Relaxed structures from a DFT study of interstitial Na at the C core of the basal 90° Shockley partial in SiC (P63mc)

They can include metastable forms and reference structures, such as a clean host or a free molecule. Learned potentials proposed many of the starting structures, and made any amorphous part.

The defect in the dipole's cell (C448NaSi448, net moment 1 μB), relaxed in r2SCAN:
897
Lattice="19.5304 -20.1947 -1.4829 17.7455 20.1947 1.5496 0 0 12.3107" pbc="T T T"
C 7.014 -2.933 -0.052
Si 5.317 -2.242 -0.081
C 19.088 -17.972 -0.025
Si 20.884 -17.346 -0.021
C 20.973 -15.452 -0.001
C 15.684 -15.425 -0.011
Si 17.457 -14.802 -0.003
Si 22.765 -14.826 0.007
C 17.497 -12.91 0.016
C 22.81 -12.921 0.027
Si 15.735 -12.277 0.015
Si 21.037 -12.287 0.024
Si 26.38 -12.311 0.046
C 10.43 -10.408 0.024
C 15.738 -10.399 0.03
C 21.052 -10.393 0.04
Si 13.965 -9.78 0.031
Si 19.274 -9.763 0.038
Si 24.617 -9.747 0.049
C 8.652 -7.938 0.012
C 13.949 -7.904 0.047
C 29.972 -7.829 0.049
Si 10.426 -7.343 0.041
C 31.81 -5.321 0.028
Si 6.941 -4.82 -0.015
Si 28.182 -4.577 0.034
C 33.728 -2.815 -0.002
C 28.172 -2.603 -0.001
Si 31.962 -2.151 -0.021
C 26.397 -10.395 0.051
C 19.257 -7.868 0.054
C 24.618 -7.831 0.062
Si 15.708 -7.27 0.051
Si 21.028 -7.234 0.061
Si 26.401 -7.178 0.064
C 10.426 -5.493 0.066
C 15.668 -5.394 0.067
C 20.981 -5.343 0.078
C 26.388 -5.258 0.077
Si 12.175 -4.84 0.067
Si 17.414 -4.738 0.076
Si 22.749 -4.695 0.088
C 12.163 -2.989 0.096
C 17.32 -2.848 0.093
C 22.639 -2.801 0.116
Si 10.43 -2.394 0.134
Si 15.532 -2.236 0.097
Si 20.816 -2.19 0.105
Si 26.233 -2.075 0.127
C 15.365 -0.346 0.089
C 20.606 -0.306 0.123
Si 13.536 0.236 0.128
Si 18.806 0.317 0.103
Si 24.059 0.371 0.187
C 10.515 -0.582 0.318
C 25.851 -0.22 0.296
C 29.618 -0.195 1.302
C 7.918 -0.434 1.389
C 2.88 -0.319 1.429
Si 4.69 0.293 1.4
Si 31.405 0.386 1.426
Si 18.233 -17.334 1.516
C 23.642 -15.469 1.545
C 18.321 -15.443 1.533
Si 14.829 -14.776 1.53
Si 20.102 -14.813 1.541
Si 7.772 -7.329 1.544
C 7.784 -5.467 1.532
C 4.418 -2.869 1.47
C 30.996 -2.761 1.531
Si 7.854 -2.329 1.496
Si 2.69 -2.215 1.468
Si 34.659 -2.188 1.531
Si 29.209 -2.052 1.499
C 34.865 -0.294 1.494
Si 36.664 0.331 1.51
C 4.9 2.183 1.452
C 31.581 2.275 1.5
Si 6.731 2.776 1.461
Si 33.353 2.882 1.516
Si 28.166 3.025 1.524
C 6.799 4.683 1.502
C 28.178 4.873 1.54
Si 8.605 5.296 1.548
Si 29.947 5.454 1.539
C 8.627 7.223 1.548
C 12.203 9.771 1.546
Si 10.427 10.435 1.54
Si 15.775 10.402 1.548
C 15.797 12.305 1.53
C 21.102 12.29 1.54
Si 17.582 12.929 1.53
Si 22.876 12.9 1.543
Si 12.24 12.971 1.527
C 17.638 14.822 1.512
C 22.913 14.781 1.525
Si 14.095 15.482 1.506
Si 19.428 15.451 1.511
C 19.539 17.348 1.484
Si 17.796 17.993 1.48
C 14.855 -12.894 1.55
C 20.148 -12.914 1.559
C 25.481 -12.941 1.58
Si 13.09 -12.269 1.551
Si 18.38 -12.285 1.558
Si 23.706 -12.293 1.571
C 13.088 -10.403 1.566
C 18.39 -10.397 1.574
C 23.724 -10.389 1.584
Si 11.314 -9.799 1.566
Si 16.616 -9.769 1.574
Si 21.942 -9.755 1.582
Si 27.289 -9.748 1.593
C 11.306 -7.937 1.578
C 16.597 -7.882 1.59
C 21.933 -7.853 1.598
C 27.297 -7.82 1.599
Si 13.063 -7.3 1.591
Si 18.361 -7.25 1.596
Si 23.71 -7.21 1.603
Si 29.08 -7.173 1.587
C 13.04 -5.432 1.616
C 18.313 -5.365 1.614
C 23.674 -5.312 1.622
C 29.093 -5.239 1.575
Si 9.544 -4.867 1.592
Si 14.787 -4.779 1.614
Si 20.07 -4.719 1.621
Si 30.923 -4.662 1.563
Si 25.452 -4.646 1.626
C 9.55 -3.01 1.634
C 14.723 -2.911 1.639
C 19.963 -2.827 1.643
Si 12.951 -2.296 1.636
Si 18.16 -2.213 1.637
C 17.974 -0.325 1.647
Si 9.609 0.169 1.641
Si 16.174 0.292 1.634
C 10.269 2.088 1.591
C 15.953 2.187 1.622
C 21.259 2.229 1.634
C 26.432 2.393 1.634
Si 12.284 2.743 1.562
Si 17.714 2.831 1.621
Si 22.994 2.879 1.638
C 12.206 4.642 1.578
C 17.619 4.721 1.599
C 22.925 4.764 1.606
Si 14.012 5.311 1.585
Si 19.383 5.364 1.599
Si 24.666 5.437 1.593
C 13.983 7.223 1.569
C 19.34 7.257 1.579
C 24.645 7.308 1.577
C 29.953 7.324 1.559
Si 12.198 7.856 1.56
Si 17.558 7.876 1.573
Si 22.871 7.901 1.578
Si 28.18 7.928 1.562
C 17.55 9.768 1.555
C 22.859 9.774 1.565
Si 21.091 10.402 1.557
Si 26.399 10.392 1.568
C 25.362 -2.746 1.663
Si 23.502 -2.157 1.661
C 12.926 -0.486 1.668
C 23.236 -0.279 1.712
Si 21.439 0.337 1.669
Si 26.629 0.548 1.877
Si 28.832 0.551 2.805
Si 7.188 0.234 2.933
Na 11.449 0.749 2.911
C 6.981 -2.969 3.025
Si 5.284 -2.258 3.018
C 5.427 -0.357 2.979
C 32.229 -0.264 2.979
Si 2.035 0.319 2.984
Si 34.024 0.348 3.028
C 7.572 2.121 3.032
C 2.216 2.211 3.001
C 29.007 2.397 3.042
Si 4.025 2.828 3.003
Si 30.764 2.945 3.046
Si 5.913 5.339 3.046
C 14.971 14.837 3.048
Si 16.772 15.462 3.047
C 16.884 17.36 3.024
C 19.087 -17.972 3.055
Si 20.882 -17.346 3.061
C 20.972 -15.451 3.078
C 15.684 -15.425 3.066
Si 17.456 -14.802 3.074
Si 22.763 -14.824 3.087
C 17.497 -12.909 3.093
C 22.809 -12.92 3.106
Si 15.734 -12.277 3.092
Si 21.037 -12.286 3.102
Si 26.38 -12.31 3.126
C 10.429 -10.408 3.101
C 15.737 -10.399 3.109
C 21.052 -10.392 3.118
C 26.396 -10.394 3.129
Si 13.965 -9.779 3.109
Si 19.274 -9.763 3.117
Si 24.617 -9.747 3.127
C 8.649 -7.937 3.087
C 13.949 -7.904 3.127
C 19.258 -7.868 3.133
C 24.618 -7.831 3.139
C 29.972 -7.829 3.127
Si 10.421 -7.335 3.11
Si 15.707 -7.268 3.134
Si 21.029 -7.234 3.139
Si 26.401 -7.178 3.141
C 10.409 -5.48 3.129
C 31.81 -5.321 3.105
Si 6.926 -4.839 3.059
Si 12.14 -4.801 3.144
Si 28.182 -4.577 3.111
C 33.729 -2.815 3.075
C 28.173 -2.603 3.077
Si 31.962 -2.152 3.057
C 34.196 2.238 3.053
Si 9.428 2.727 3.136
C 9.491 4.641 3.118
C 14.933 4.699 3.13
C 20.281 4.738 3.142
C 25.547 4.837 3.133
C 30.809 4.819 3.073
Si 11.3 5.28 3.119
Si 16.711 5.348 3.131
Si 22.035 5.385 3.14
Si 27.301 5.472 3.09
C 11.302 7.207 3.099
C 16.669 7.246 3.113
C 21.998 7.272 3.12
C 27.295 7.333 3.099
Si 9.523 7.863 3.089
Si 14.881 7.863 3.105
Si 20.221 7.885 3.115
Si 25.521 7.921 3.112
C 9.535 9.785 3.08
C 14.879 9.764 3.088
C 20.208 9.77 3.098
C 25.513 9.783 3.107
Si 13.103 10.41 3.082
Si 18.438 10.402 3.091
Si 23.741 10.397 3.101
C 13.124 12.323 3.068
C 18.456 12.298 3.072
C 23.743 12.273 3.086
Si 14.917 12.94 3.066
Si 20.232 12.92 3.074
C 20.283 14.809 3.055
Si 22.063 15.428 3.055
C 15.667 -5.391 3.157
C 20.981 -5.343 3.158
C 26.388 -5.258 3.154
Si 17.415 -4.742 3.158
Si 22.749 -4.695 3.166
C 12.076 -2.908 3.172
C 17.322 -2.852 3.179
C 22.639 -2.801 3.195
Si 10.295 -2.36 3.214
Si 15.535 -2.258 3.178
Si 20.816 -2.19 3.186
Si 26.234 -2.075 3.205
C 15.396 -0.368 3.215
C 20.605 -0.306 3.204
Si 13.631 0.193 3.217
Si 18.804 0.318 3.189
C 13.258 2.136 3.154
C 18.618 2.211 3.165
C 23.873 2.262 3.183
Si 15.029 2.808 3.15
Si 20.368 2.851 3.167
Si 25.573 2.975 3.171
Si 24.061 0.371 3.265
C 25.852 -0.22 3.373
C 9.675 -0.538 3.554
C 8.177 -0.561 4.266
C 29.618 -0.195 4.379
C 2.856 -0.319 4.538
Si 4.649 0.3 4.525
Si 31.405 0.386 4.504
C 17.978 19.889 4.535
Si 18.231 -17.333 4.594
C 23.638 -15.464 4.628
C 18.319 -15.442 4.611
Si 14.829 -14.775 4.608
Si 20.1 -14.811 4.619
C 14.854 -12.893 4.628
C 20.147 -12.913 4.637
Si 13.09 -12.268 4.628
Si 18.38 -12.284 4.636
C 13.087 -10.402 4.643
Si 11.313 -9.796 4.641
C 11.302 -7.932 4.65
Si 7.768 -7.338 4.622
C 7.777 -5.481 4.61
Si 30.923 -4.662 4.641
C 4.407 -2.881 4.563
C 30.996 -2.761 4.608
Si 7.848 -2.398 4.562
Si 2.683 -2.217 4.558
Si 34.659 -2.188 4.61
Si 29.209 -2.052 4.577
C 34.864 -0.294 4.574
Si 36.662 0.331 4.593
C 4.885 2.191 4.551
C 31.58 2.275 4.577
Si 6.717 2.791 4.569
Si 33.353 2.882 4.593
Si 28.166 3.025 4.602
C 6.793 4.692 4.593
C 28.178 4.873 4.618
Si 8.603 5.3 4.644
Si 29.947 5.454 4.617
C 8.626 7.226 4.632
C 13.988 7.231 4.647
C 29.953 7.324 4.636
Si 12.2 7.856 4.637
Si 17.558 7.876 4.649
Si 28.18 7.929 4.64
C 12.204 9.771 4.622
C 17.549 9.768 4.632
C 22.858 9.774 4.641
Si 10.428 10.435 4.618
Si 15.774 10.402 4.624
Si 21.089 10.4 4.634
Si 26.399 10.393 4.644
C 15.797 12.304 4.607
C 21.098 12.286 4.617
Si 17.581 12.929 4.608
Si 22.87 12.894 4.62
Si 12.24 12.971 4.604
C 17.637 14.821 4.59
C 22.901 14.77 4.603
Si 14.095 15.482 4.583
Si 19.427 15.45 4.59
C 19.538 17.348 4.566
Si 17.794 17.993 4.56
C 25.479 -12.938 4.661
Si 23.705 -12.291 4.65
C 18.39 -10.397 4.652
C 23.724 -10.387 4.662
Si 16.616 -9.769 4.652
Si 21.942 -9.755 4.66
Si 27.29 -9.746 4.671
C 16.598 -7.882 4.67
C 21.933 -7.852 4.675
C 27.297 -7.819 4.677
Si 13.058 -7.292 4.661
Si 18.361 -7.249 4.675
Si 23.711 -7.21 4.681
Si 29.08 -7.172 4.665
C 13.023 -5.416 4.681
C 18.313 -5.363 4.695
C 23.675 -5.312 4.699
C 29.094 -5.238 4.652
Si 9.542 -4.898 4.677
Si 14.763 -4.758 4.69
Si 20.07 -4.718 4.701
Si 25.453 -4.646 4.704
C 9.543 -3.062 4.739
C 14.665 -2.865 4.71
C 19.961 -2.825 4.723
C 25.363 -2.746 4.74
Si 12.87 -2.267 4.724
Si 18.158 -2.209 4.72
Si 23.503 -2.157 4.738
C 17.973 -0.321 4.737
Si 21.443 0.339 4.747
C 10.479 2.085 4.711
C 15.95 2.193 4.7
C 21.26 2.23 4.711
C 26.432 2.393 4.712
Si 12.312 2.763 4.708
Si 17.713 2.835 4.698
Si 22.995 2.88 4.715
C 12.23 4.661 4.66
C 17.618 4.724 4.675
C 22.926 4.765 4.683
Si 14.019 5.323 4.664
Si 19.383 5.365 4.676
Si 24.667 5.437 4.671
C 19.34 7.258 4.656
C 24.645 7.308 4.654
Si 22.871 7.901 4.655
C 12.579 -0.387 4.777
C 23.238 -0.278 4.79
Si 16.173 0.301 4.751
Si 10.568 0.165 5.033
Si 26.63 0.548 4.954
Si 7.432 0.208 5.893
Si 28.832 0.551 5.882
C 5.571 -0.358 6.003
C 19.083 -17.97 6.133
Si 20.877 -17.341 6.14
C 15.683 -15.425 6.144
Si 6.928 -4.853 6.142
C 6.99 -2.984 6.111
Si 5.31 -2.256 6.088
Si 31.962 -2.151 6.135
C 32.227 -0.264 6.057
Si 2.026 0.322 6.077
Si 34.022 0.348 6.106
C 7.655 2.111 6.076
C 2.211 2.215 6.086
C 34.194 2.238 6.131
C 29.007 2.397 6.119
Si 4.021 2.835 6.09
Si 30.764 2.945 6.123
Si 5.911 5.344 6.13
C 13.124 12.324 6.145
Si 14.917 12.94 6.143
C 14.971 14.837 6.126
C 20.279 14.805 6.135
Si 22.058 15.419 6.138
Si 16.772 15.462 6.126
C 16.883 17.36 6.105
C 20.969 -15.448 6.157
Si 17.455 -14.801 6.152
Si 22.76 -14.82 6.165
C 17.496 -12.909 6.171
C 22.807 -12.917 6.184
Si 15.733 -12.276 6.17
Si 21.035 -12.285 6.18
Si 26.383 -12.31 6.203
C 10.429 -10.408 6.177
C 15.736 -10.398 6.186
C 21.052 -10.391 6.195
C 26.398 -10.394 6.207
Si 13.964 -9.777 6.184
Si 19.273 -9.762 6.194
Si 24.618 -9.747 6.204
C 8.649 -7.942 6.166
C 13.945 -7.898 6.198
C 19.258 -7.868 6.211
C 24.619 -7.831 6.217
C 29.972 -7.827 6.204
Si 10.422 -7.346 6.191
Si 15.703 -7.262 6.207
Si 21.029 -7.233 6.217
Si 26.401 -7.178 6.219
C 10.413 -5.496 6.214
C 15.656 -5.379 6.226
C 20.982 -5.342 6.235
C 26.389 -5.257 6.232
C 31.81 -5.32 6.183
Si 12.145 -4.816 6.228
Si 17.406 -4.733 6.232
Si 22.75 -4.694 6.244
Si 28.182 -4.577 6.189
C 17.297 -2.84 6.25
C 33.728 -2.815 6.154
C 28.173 -2.603 6.154
C 13.252 2.164 6.245
C 18.621 2.214 6.241
Si 9.525 2.7 6.217
Si 15.03 2.811 6.235
Si 20.369 2.854 6.244
Si 25.574 2.975 6.248
C 9.516 4.63 6.19
C 14.937 4.704 6.208
C 20.282 4.74 6.219
C 25.548 4.837 6.211
C 30.809 4.818 6.151
Si 11.314 5.292 6.197
Si 16.713 5.35 6.209
Si 22.035 5.386 6.217
Si 27.301 5.472 6.167
C 11.306 7.215 6.178
C 16.671 7.249 6.191
C 21.998 7.272 6.197
C 27.296 7.333 6.177
Si 9.526 7.867 6.168
Si 14.884 7.867 6.183
Si 20.221 7.885 6.193
Si 25.521 7.921 6.189
C 9.536 9.788 6.158
C 14.88 9.767 6.166
C 20.207 9.769 6.175
C 25.512 9.782 6.184
Si 13.103 10.411 6.159
Si 18.437 10.402 6.168
Si 23.739 10.393 6.178
C 18.454 12.297 6.15
C 23.74 12.267 6.163
Si 20.23 12.917 6.152
C 12.086 -2.931 6.266
C 22.64 -2.801 6.272
Si 10.316 -2.418 6.315
Si 15.498 -2.225 6.251
Si 20.818 -2.189 6.263
Si 26.235 -2.075 6.282
C 15.278 -0.338 6.269
C 20.611 -0.304 6.282
Si 13.433 0.268 6.298
Si 18.813 0.322 6.267
Si 24.062 0.371 6.342
C 23.873 2.262 6.261
C 25.853 -0.22 6.45
C 9.858 -0.581 6.65
C 8.29 -0.557 7.309
C 29.617 -0.195 7.457
C 4.424 -2.874 7.637
Si 7.884 -2.392 7.629
Si 2.698 -2.214 7.631
C 2.907 -0.317 7.598
Si 4.736 0.295 7.568
Si 31.404 0.386 7.582
C 4.917 2.188 7.614
Si 6.76 2.772 7.623
Si 17.792 17.993 7.643
C 17.972 19.889 7.622
Si 18.229 -17.332 7.672
C 23.641 -15.466 7.698
C 18.319 -15.441 7.689
Si 14.829 -14.776 7.686
Si 20.099 -14.81 7.697
C 14.855 -12.894 7.705
C 20.146 -12.912 7.715
C 25.48 -12.94 7.734
Si 13.09 -12.269 7.705
Si 18.379 -12.283 7.713
Si 23.705 -12.292 7.727
C 13.088 -10.404 7.72
C 18.389 -10.396 7.729
C 23.724 -10.388 7.739
Si 11.314 -9.8 7.72
Si 16.615 -9.767 7.728
Si 21.942 -9.755 7.738
Si 27.29 -9.745 7.748
C 11.305 -7.938 7.73
C 16.596 -7.879 7.743
Si 7.768 -7.343 7.702
Si 13.06 -7.297 7.74
Si 18.36 -7.247 7.75
Si 29.08 -7.172 7.743
C 7.78 -5.487 7.692
C 29.094 -5.238 7.73
Si 30.923 -4.662 7.719
C 30.996 -2.761 7.686
Si 34.657 -2.188 7.688
Si 29.209 -2.052 7.654
C 34.86 -0.293 7.653
Si 36.656 0.333 7.672
C 31.58 2.275 7.655
Si 33.352 2.882 7.671
Si 28.166 3.025 7.679
C 6.807 4.682 7.662
C 12.237 4.67 7.74
C 28.178 4.873 7.695
Si 8.617 5.29 7.715
Si 14.023 5.328 7.742
Si 24.667 5.437 7.748
Si 29.947 5.454 7.694
C 8.63 7.222 7.706
C 13.991 7.236 7.724
C 19.342 7.259 7.734
C 24.645 7.308 7.732
C 29.953 7.323 7.714
Si 12.202 7.861 7.715
Si 17.56 7.878 7.728
Si 22.871 7.9 7.733
Si 28.18 7.929 7.717
C 12.205 9.774 7.7
C 17.55 9.769 7.71
C 22.857 9.772 7.719
Si 10.429 10.438 7.695
Si 15.775 10.403 7.703
Si 21.088 10.398 7.713
Si 26.398 10.389 7.723
C 15.797 12.305 7.686
C 21.097 12.284 7.695
Si 17.581 12.928 7.686
Si 22.869 12.889 7.699
Si 12.241 12.971 7.682
C 17.637 14.821 7.669
C 22.902 14.763 7.683
Si 19.426 15.449 7.67
Si 14.095 15.482 7.662
C 19.535 17.345 7.65
C 21.934 -7.852 7.753
C 27.297 -7.819 7.754
Si 23.711 -7.21 7.759
C 13.029 -5.425 7.76
C 18.31 -5.36 7.766
C 23.675 -5.312 7.777
Si 9.546 -4.913 7.762
Si 14.765 -4.756 7.768
Si 20.068 -4.717 7.775
Si 25.453 -4.646 7.782
C 9.558 -3.083 7.831
C 14.67 -2.864 7.79
C 19.957 -2.824 7.795
C 25.364 -2.746 7.818
Si 12.885 -2.264 7.811
Si 18.152 -2.205 7.788
Si 23.504 -2.157 7.816
C 17.96 -0.319 7.793
Si 16.15 0.304 7.792
Si 21.445 0.339 7.824
C 10.512 2.088 7.788
C 15.956 2.199 7.774
C 21.26 2.231 7.789
C 26.432 2.393 7.79
Si 12.313 2.767 7.777
Si 17.716 2.837 7.774
Si 22.995 2.881 7.793
C 17.621 4.726 7.753
C 22.926 4.765 7.761
Si 19.385 5.366 7.754
C 12.602 -0.378 7.871
C 23.241 -0.278 7.867
Si 26.629 0.548 8.033
Si 10.726 0.192 8.056
Si 7.503 0.209 8.973
Si 28.831 0.551 8.96
C 5.616 -0.355 9.074
C 32.226 -0.264 9.135
Si 2.046 0.323 9.136
C 7.68 2.11 9.147
C 19.087 -17.97 9.208
Si 20.882 -17.343 9.211
C 15.683 -15.425 9.222
C 20.972 -15.45 9.232
Si 17.456 -14.802 9.23
Si 22.763 -14.824 9.239
C 17.496 -12.909 9.249
Si 15.734 -12.277 9.248
C 8.65 -7.942 9.246
Si 6.939 -4.84 9.22
C 7.018 -2.964 9.188
C 33.727 -2.815 9.232
C 28.173 -2.603 9.232
Si 5.331 -2.249 9.162
Si 31.961 -2.151 9.213
Si 34.02 0.348 9.184
C 2.218 2.215 9.153
C 34.193 2.239 9.21
C 29.006 2.397 9.197
Si 4.031 2.832 9.152
Si 30.763 2.945 9.201
C 30.809 4.818 9.229
Si 5.915 5.339 9.197
Si 27.302 5.472 9.245
Si 9.527 7.869 9.242
C 9.536 9.79 9.234
C 14.881 9.769 9.244
Si 13.104 10.413 9.238
Si 18.437 10.402 9.247
C 13.124 12.325 9.224
C 18.455 12.298 9.229
C 23.74 12.265 9.242
Si 14.917 12.94 9.222
Si 20.232 12.918 9.23
C 14.97 14.837 9.204
C 20.284 14.807 9.213
Si 22.065 15.424 9.215
Si 16.771 15.462 9.204
C 16.881 17.359 9.183
C 22.809 -12.919 9.26
Si 21.037 -12.286 9.258
Si 26.381 -12.308 9.277
C 10.43 -10.409 9.256
C 15.737 -10.4 9.263
C 21.052 -10.392 9.273
C 26.396 -10.393 9.284
Si 13.965 -9.781 9.261
Si 19.273 -9.762 9.271
Si 24.618 -9.746 9.282
C 13.949 -7.905 9.275
C 19.257 -7.867 9.286
C 24.618 -7.831 9.295
C 29.972 -7.827 9.283
Si 10.425 -7.351 9.272
Si 15.706 -7.264 9.283
Si 21.029 -7.233 9.293
Si 26.401 -7.178 9.297
C 10.421 -5.503 9.295
C 15.663 -5.383 9.3
C 20.981 -5.342 9.311
C 26.388 -5.258 9.31
C 31.81 -5.32 9.261
Si 12.153 -4.822 9.306
Si 17.41 -4.734 9.308
Si 22.749 -4.694 9.32
Si 28.182 -4.577 9.267
C 12.106 -2.94 9.342
C 17.31 -2.842 9.323
C 22.639 -2.801 9.348
Si 15.519 -2.226 9.325
Si 20.816 -2.189 9.337
C 15.328 -0.339 9.327
Si 18.806 0.32 9.333
C 13.268 2.169 9.313
C 18.62 2.214 9.317
C 23.873 2.263 9.339
Si 9.553 2.694 9.29
Si 15.038 2.817 9.309
Si 20.368 2.853 9.322
Si 25.573 2.976 9.326
C 9.523 4.631 9.264
C 14.943 4.709 9.286
C 20.281 4.74 9.298
C 25.548 4.837 9.289
Si 11.318 5.297 9.271
Si 16.716 5.352 9.287
Si 22.035 5.386 9.296
C 11.307 7.22 9.255
C 16.673 7.25 9.269
C 21.998 7.272 9.275
C 27.296 7.333 9.254
Si 14.886 7.869 9.261
Si 20.222 7.885 9.271
Si 25.522 7.92 9.267
C 20.208 9.769 9.255
C 25.513 9.781 9.263
Si 23.739 10.392 9.257
Si 10.344 -2.399 9.393
Si 26.235 -2.075 9.36
C 20.607 -0.305 9.353
Si 13.518 0.273 9.352
Si 24.062 0.371 9.421
C 25.853 -0.22 9.529
C 9.954 -0.557 9.707
C 8.341 -0.535 10.422
C 29.616 -0.195 10.535
Si 4.727 0.297 10.622
Si 18.232 -17.333 10.748
C 4.426 -2.871 10.704
Si 7.919 -2.369 10.713
Si 2.699 -2.213 10.701
Si 29.208 -2.051 10.732
C 2.903 -0.316 10.662
C 34.863 -0.293 10.727
Si 36.662 0.332 10.743
Si 31.403 0.386 10.66
C 4.911 2.189 10.678
C 31.58 2.275 10.733
Si 6.749 2.775 10.68
Si 33.351 2.882 10.75
C 6.804 4.684 10.73
C 17.638 14.821 10.746
Si 14.094 15.482 10.739
Si 19.428 15.451 10.746
C 19.54 17.348 10.721
Si 17.796 17.994 10.716
C 17.984 19.89 10.69
C 23.643 -15.47 10.775
C 18.32 -15.442 10.767
Si 14.829 -14.776 10.764
Si 20.101 -14.812 10.774
C 14.855 -12.894 10.783
C 20.147 -12.914 10.793
C 25.481 -12.942 10.811
Si 13.091 -12.269 10.784
Si 18.38 -12.284 10.791
Si 23.706 -12.293 10.804
C 13.089 -10.404 10.798
C 18.39 -10.397 10.806
C 23.724 -10.389 10.817
Si 11.315 -9.8 10.799
Si 16.616 -9.769 10.805
Si 21.942 -9.755 10.815
Si 27.289 -9.746 10.826
C 11.307 -7.939 10.811
C 16.597 -7.883 10.819
C 21.933 -7.853 10.83
C 27.297 -7.82 10.832
Si 7.771 -7.334 10.78
Si 13.065 -7.305 10.816
Si 18.36 -7.248 10.827
Si 23.711 -7.21 10.836
Si 29.08 -7.173 10.821
C 7.787 -5.475 10.771
C 13.042 -5.441 10.832
C 18.312 -5.362 10.843
C 29.093 -5.238 10.808
Si 9.558 -4.903 10.839
Si 14.777 -4.765 10.844
Si 30.923 -4.662 10.797
C 30.995 -2.761 10.764
Si 34.659 -2.188 10.764
Si 12.321 2.774 10.841
Si 28.166 3.025 10.757
C 12.243 4.676 10.816
C 17.621 4.724 10.832
C 22.925 4.765 10.839
C 28.178 4.873 10.773
Si 8.611 5.303 10.776
Si 14.025 5.33 10.819
Si 19.384 5.366 10.832
Si 24.667 5.437 10.827
Si 29.947 5.454 10.772
C 8.627 7.229 10.777
C 13.992 7.236 10.802
C 19.341 7.259 10.813
C 24.645 7.307 10.81
C 29.953 7.323 10.792
Si 12.203 7.861 10.793
Si 17.559 7.877 10.807
Si 22.871 7.9 10.812
Si 28.18 7.928 10.795
C 12.205 9.774 10.779
C 17.55 9.769 10.789
C 22.858 9.772 10.798
Si 10.428 10.437 10.773
Si 15.775 10.403 10.782
Si 21.09 10.4 10.791
Si 26.399 10.389 10.802
C 15.797 12.305 10.764
C 21.101 12.287 10.773
Si 17.582 12.929 10.764
Si 22.873 12.894 10.776
Si 12.24 12.971 10.76
C 22.91 14.771 10.76
C 23.674 -5.312 10.854
Si 20.07 -4.718 10.853
Si 25.452 -4.646 10.859
C 9.586 -3.075 10.906
C 14.703 -2.876 10.862
C 19.962 -2.826 10.872
C 25.362 -2.746 10.896
Si 12.928 -2.277 10.877
Si 18.159 -2.208 10.865
Si 23.502 -2.157 10.893
C 12.744 -0.388 10.884
C 17.975 -0.322 10.868
C 23.237 -0.278 10.944
Si 16.172 0.299 10.864
Si 21.44 0.338 10.899
C 10.535 2.098 10.864
C 15.956 2.195 10.852
C 21.259 2.23 10.867
C 26.432 2.393 10.868
Si 17.715 2.835 10.853
Si 22.994 2.88 10.871
Si 10.934 0.201 11.062
Si 26.629 0.548 11.111
Si 28.831 0.551 12.039
C 5.562 -0.351 12.137
Si 7.43 0.23 12.067
C 32.228 -0.264 12.212
Si 2.041 0.321 12.205
C 7.638 2.128 12.211
C 2.219 2.213 12.228
Si 4.03 2.828 12.225
Si 34.023 0.348 12.26
C 34.195 2.238 12.286
C 29.007 2.398 12.275
Si 9.489 2.73 12.316
Si 30.764 2.946 12.279
C 9.504 4.651 12.322
C 30.809 4.819 12.306
Si 5.915 5.337 12.271
Si 11.305 5.295 12.337
Si 27.301 5.472 12.323
C 11.305 7.217 12.332
C 16.67 7.247 12.347
C 27.296 7.333 12.332
Si 9.524 7.866 12.319
Si 14.882 7.865 12.34
Si 20.222 7.886 12.349
Si 25.521 7.921 12.346
C 9.535 9.788 12.312
C 14.88 9.765 12.324
C 20.208 9.77 12.332
C 25.513 9.782 12.341
Si 13.103 10.411 12.316
Si 18.438 10.403 12.325
Si 23.74 10.395 12.335
C 13.124 12.323 12.302
C 18.457 12.298 12.306
C 23.743 12.27 12.32
Si 14.917 12.94 12.299
Si 20.234 12.92 12.307
C 14.971 14.837 12.282
C 20.286 14.809 12.289
Si 22.067 15.428 12.289
Si 16.771 15.462 12.28
C 16.883 17.36 12.258
C 13.255 2.145 12.383
C 18.619 2.211 12.397
C 23.872 2.262 12.416
Si 15.031 2.803 12.388
Si 20.368 2.851 12.4
Si 25.573 2.975 12.404
C 14.936 4.698 12.365
C 20.281 4.738 12.376
C 25.547 4.837 12.366
Si 16.712 5.347 12.366
Si 22.035 5.385 12.374
C 21.998 7.272 12.354
C 17.982 19.89 13.763
